DFT results

| crystal | space group | system | method | remark | result |
|---|---|---|---|---|---|
| BaCaMgTe3 | Cmcm | - | HSE06 | - | computed smallest direct gap 2.359 eV |
| NbTa$_{2}$W$_{3}$ | P4/mmm | - | PET-MAD-S 1.6 (machine-learned potential) | - | shear modulus (Hill average) 58.41 GPa; Young's modulus (Hill average) 157.9 GPa; elastic constant C11 245.9 GPa; elastic constant C12 142.6 GPa; elastic constant C13 142.9 GPa; elastic constant C33 245.2 GPa |
| Cl$_{6}$Na$_{2}$PbSr | R3 | - | PET-OMat-S (machine-learned potential) | - | volume 30 Å³ per atom |
| SbSiV | P4/nmm | in the unit cell of NbSiSb | SCAN | - | density of states within about 0.2 eV of the Fermi level 0.258 states/eV per atom |
| Hf$_{2}$N$_{4}$Zr | C2/m | - | SevenNet-l3i5 (machine-learned potential) | - | volume 13 Å³ per atom |
| CuMo$_{5}$NbPt | Pmm2 | - | optB88-vdW | - | volume 16 Å³ per atom |
| HgS$_{2}$SeZn$_{2}$ | Imm2 | - | r2SCAN | doubtful | mean lattice thermal conductivity at 300 K 1.794 W/(m K); mean lattice thermal conductivity at 300 K with a single isotope of each element 1.831 W/(m K) |
| P$_{2}$YZr | R-3m | - | PBEsol | - | elastic Debye temperature 463.0 K |
| InPt$_{5}$ | P-62m | -0.8% (0001) biaxial strain | HSE06 | - | lowest optical phonon at the zone centre (negative if imaginary) 43.91 cm⁻¹ |
| NbTiGeSi3 | C2 | at the lattice parameters of HfTiGeSi3 | optB88-vdW | - | density of states within about 0.2 eV of the Fermi level 0.302 states/eV per atom |
| CoRhTaZn | I-4m2 | pressurized to 5 GPa | LDA | - | computed band gap 0.0 eV |
| BeHg$_{2}$O$_{3}$ | Imm2 | - | HSE06 | - | computed smallest direct gap 0.493 eV |